Calculations on ZrTi3Te8 (R-3m) with DFT-r2SCAN (remark: doubtful: it includes the strain energy of another functional's geometry) yield an enthalpy of formation of -0.87 eV per atom.

With r²SCAN+D4, we obtain for In4AlGaTe2Se4 (Cm, monoclinic) (remark: doubtful: it includes the strain energy of another functional's geometry) an enthalpy of formation of -0.58 eV per atom.

With r²SCAN+D3(BJ)-ATM+SOC, we obtain for YRhPdIn (F-43m, cubic) an enthalpy of formation of -0.82 eV per atom.

With DFT-r2SCAN, we obtain for La4Pd3PtSi4 (C2) an enthalpy of formation of -1.07 eV per atom.

Calculations on Ba2CaB2Se2S4 (P-1, triclinic) with DFT-PBEsol yield an enthalpy of formation of -1.32 eV per atom.

Calculations on Ga3P2As (C2/m) with DFT-HSE06 (remark: doubtful: it includes the strain energy of another functional's geometry) yield an enthalpy of formation of -0.34 eV per atom.

With r²SCAN+D4, we obtain for Au5Ag6Zn (Immm, orthorhombic) (remark: doubtful: it includes the strain energy of another functional's geometry) an enthalpy of formation of -0.09 eV per atom.

Calculations on Ni2AuCu (I-4m2, tetragonal) with DFT-HSE06 (remark: doubtful: it includes the strain energy of another functional's geometry) yield an enthalpy of formation of 0.02 eV per atom.

Calculations on Cd4Zn2Se5Te (Cm) with PET-MAD-S 1.6 (machine-learned potential) yield an enthalpy of formation of -0.75 eV per atom.

With r²SCAN+D3(BJ), we obtain for YPdBC (P4/nmm, tetragonal) an enthalpy of formation of -0.67 eV per atom.

Calculations on Hg3ZnTe4 (I-42m, tetragonal) with DFT-r2SCAN yield an enthalpy of formation of -0.29 eV per atom.

With DFT-HSE06, we obtain for NaTl2BiI6 (R3, rhombohedral) an enthalpy of formation of -0.85 eV per atom.

With PET-MAD-S 1.6 (machine-learned potential), we obtain for ZrAg5 (P4/mmm) an enthalpy of formation of -0.01 eV per atom.

With DFT-HSE06, we obtain for Mo3W5N8 (C2/m, monoclinic) (remark: doubtful: it includes the strain energy of another functional's geometry) an enthalpy of formation of -0.24 eV per atom.

Calculations on a nanosheet of TlAu3O6 (C2/m, monoclinic) (1 layer) with rVV10 yield an enthalpy of formation of -0.28 eV per atom.

Calculations on a nanosheet of ZrSe2Cl2 (C2/m, monoclinic) (1 layer) with DFT (LDA) (remark: doubtful: it includes the strain energy of another functional's geometry) yield an enthalpy of formation of -1.43 eV per atom.

With SevenNet-l3i5 (machine-learned potential), we obtain for Cs2PdH4 (I4/mmm) an enthalpy of formation of -0.28 eV per atom.

Calculations on LuScTa2O8 (P2, monoclinic) with DFT-PBEsol yield an enthalpy of formation of -3.29 eV per atom.

Calculations on SrCaAuO2Cl (P2/m) with DFT (LDA) (remark: doubtful: it includes the strain energy of another functional's geometry) yield an enthalpy of formation of -2.36 eV per atom.

With PET-OMat-S (machine-learned potential), we obtain for DyTi2Ga4 (I4/mmm, tetragonal) an enthalpy of formation of -0.54 eV per atom.

Calculations on Sc2AgGa (P4/mmm, tetragonal) with DFT (LDA) (remark: doubtful: it includes the strain energy of another functional's geometry) yield an enthalpy of formation of -0.50 eV per atom.

Calculations on Rb2PdH4 (P42/mnm) with DFT-PBEsol yield an enthalpy of formation of -0.31 eV per atom.

Calculations on SrNiIn4 (Cmcm) with DFT-HSE06 (remark: doubtful: it includes the strain energy of another functional's geometry) yield an enthalpy of formation of -0.37 eV per atom.

Calculations on Mg4Zn4SeTe7 (Pmm2, orthorhombic) with DFT (LDA) yield an enthalpy of formation of -0.63 eV per atom.

Calculations on TiSe3 (P2_1/m, monoclinic) with rev-vdW-DF2 yield an enthalpy of formation of -0.86 eV per atom.

With DFT-r2SCAN, we obtain for KLiNb2O6 (R3, rhombohedral) an enthalpy of formation of -2.79 eV per atom.

With DFT-PBEsol, we obtain for HfCo6Zn5 (Cmmm, orthorhombic) an enthalpy of formation of -0.09 eV per atom.

Calculations on La8Al2Sb2Se3S (C2/m, monoclinic) with MACE-MPA-0 (machine-learned potential) yield an enthalpy of formation of -1.34 eV per atom.

With TM, we obtain for Ba2ZnO3 (C2/c, monoclinic) (remark: doubtful: it includes the strain energy of another functional's geometry) an enthalpy of formation of -2.33 eV per atom.

Calculations on ScTiNi (Pnma) with DFT-PBEsol yield an enthalpy of formation of -0.37 eV per atom.

Calculations on ZrTiNb2N4 (P3m1, trigonal) with DFT-r2SCAN yield an enthalpy of formation of -1.56 eV per atom.

With DFT-PBEsol, we obtain for Ni4Cu2Ag2In3Sn (Imm2) an enthalpy of formation of -0.02 eV per atom.